| Crystal | Symmetry | Case | Functional | Result |
|---|---|---|---|---|
| CuNZr$_{3}$ | Cmcm | - | r²SCAN | C$_{11}$ 289 GPa; C$_{12}$ 104 GPa; C$_{13}$ 92.5 GPa; C$_{22}$ 232 GPa; C$_{23}$ 94.5 GPa; C$_{33}$ 277 GPa |
| Ag$_{4}$SnZn$_{2}$ | I4/mmm | - | r²SCAN | volume-normalized absorption cross section of a small nanosphere in water (400–700 nm) 11 μm²/μm³; volume-normalized absorption cross section of a small nanosphere in water (700–1350 nm) 2.1 μm²/μm³ |
| AmCuOTe | P4/nmm | - | r²SCAN | net magnetic moment μ 1.5 Bohr magnetons per atom |
| LaZn3In | Cmme | - | r²SCAN | C$_{11}$ 117 GPa; C$_{12}$ 57.4 GPa; C$_{13}$ 42.4 GPa; C$_{22}$ 109 GPa; C$_{23}$ 58.5 GPa; C$_{33}$ 112 GPa |
| AuPd$_{2}$Y$_{8}$ | C2/m | - | r²SCAN | modulus of elasticity in shear 18.8 GPa; Young's modulus 50.8 GPa; lateral contraction ratio ν 0.35; density ρ 6.24 g/cm³; bulk modulus under hydrostatic loading 56.0 GPa; universal anisotropy index A^U 1.7 |
| Ba$_{3}$IrO$_{6}$Y | R$\bar{3}$c | 193Ir Mössbauer spectroscopy | r²SCAN | isomeric shift of iridium referred to Ir metal -1.81 mm/s |
| SrNi2(PO4)2 | P-1 | - | r²SCAN+U shifted to the HSE06 gap | refractive index n at 14° from [010] (λ = 589 nm) 1.73; index of refraction at 589 nm for light polarized 10° from the c-axis 1.74; refractive index nearly perpendicular to (100) at a wavelength of 589 nm 1.77 |
| KBaPuO4 | I4mm | - | r²SCAN | ΔE to next VB (same spin) 0.21 eV |
| AmK$_{3}$O$_{6}$Sb$_{2}$ | P$\bar{3}$m1 | - | r²SCAN | conduction-band effective mass 2.00 mₑ |
| MgP$_{2}$Sr$_{2}$ | Ibam | - | r²SCAN+rVV10 | electron density-of-states effective mass 0.47 mₑ; effective density of states for electrons at T = 300 K 8.1e+18 cm⁻³; ΔE to next CB 0.06 eV; m$_{h}$ 0.58 mₑ; m$_{dh}$* 0.75 mₑ; valence-band effective DOS at 300 K 1.6e+19 cm⁻³ |
| La2ScAu3Ge4 | P-4m2 | - | r²SCAN | unscreened Drude plasma frequency ħω_p 2.58 eV; lowest principal unscreened plasma frequency 1.06 eV; lowest volume plasmon energy E$_{p}$ 13.22 eV; solar absorptance α$_{s}$ (opaque) 46 %; T$_{lum}$ (film thickness 10 nm) 21 %; spectral extent of optical hyperbolicity 0.00 eV |
| Ir$_{2}$Pt$_{3}$Rh$_{3}$ | Immm | - | r²SCAN | unscreened Drude plasma frequency ħω_p 7.32 eV; lowest principal unscreened plasma frequency 6.75 eV; plasmonic FOM (−Re ε/Im ε) at 633 nm 1.1; solar absorptance α$_{s}$ (opaque) 18 %; T$_{lum}$ (film thickness 10 nm) 12 %; spectral extent of optical hyperbolicity 0.00 eV |
| O$_{12}$PbU$_{4}$ | C2/m | - | HSE | computed band gap E$_{g}$ 3.0 eV |
| CK$_{2}$O$_{7}$PV | P2$_{1}$/m | - | r²SCAN+U | occupation n_3p per P atom 1.1; centre of gravity of the occupied P 3p states with respect to the top of the valence band -6.46 eV; occupation n_2p per O atom 4.9; centre of gravity of the occupied O 2p states with respect to the top of the valence band -4.20 eV |
| Rb2MoSe4 | Pnma, #62 | - | r²SCAN+rVV10 | energy separation ΔE to the next valence band 0.00 eV |
| Cr$_{2}$MnScSe$_{6}$ | R3 | - | HSE | computed bandgap E$_{g}$ for a single spin orientation 2.17 eV |